First-principles data

With r2SCAN meta-GGA, we obtain for Ir4NiFe3 in No. 139 a total magnetic moment per atom of 0.0 μB per atom.
With r2SCAN meta-GGA, we obtain for Cr3InSe3 in No. 176 a total magnetic moment per atom of 0.0 μB per atom.
With r2SCAN meta-GGA, we obtain for Zr3Co2AuAl3 in P-62m a total magnetic moment per atom of 0.0 μB per atom.